Calculated properties

According to r²SCAN+rVV10, a freestanding (100)-oriented rutile SnO2 (P42/mnm) film 6 cation layers thick (2×1 cell, with 2 × (O replaced by 2 F) on each face per 30 Å² cell) (remark: not checked against measurements; the k-mesh can miss a band edge) has an E_vac − E_CBM(bulk) averaged over both faces of 8.03 eV.
According to r²SCAN+rVV10, an antipolar o-ZrO2 (210) film (Pbca, freestanding, 12 cation layers thick) (indexed on a 10.1 × 5.3 × 5.1 Å cell, bare) (remark: not checked against measurements; the k-mesh can miss a band edge) has an E_vac − E_CBM(bulk) averaged over both faces of 1.90 eV.
According to HSE06 on r²SCAN+rVV10 geometries, an antipolar o-Hf0.5Zr0.5O2 (100) film (Pbca, freestanding, 6 cation layers thick) (indexed on a 10.0 × 5.2 × 5.1 Å cell, Hf and Zr in alternate planes, with 1 × (O added as a peroxide) on each face per 27 Å² cell) (remark: not checked against measurements; the k-mesh can miss a band edge) has an E_vac − E_CBM(bulk) averaged over both faces of 2.98 eV.
According to HSE06 on r²SCAN+rVV10 geometries, an isolated (0001)-oriented La2O3 film with 4 cation layers, taken from the hexagonal P-3m1 structure (indexed on a 3.9 × 3.9 × 6.1 Å cell, 2×2 cell, with 1 NH3 taken up on each face per 53 Å² cell) (remark: not checked against measurements; sensitive to the arrangement of H; the k-mesh can miss a band edge) has an E_vac − E_CBM(bulk) averaged over both faces of -0.21 eV.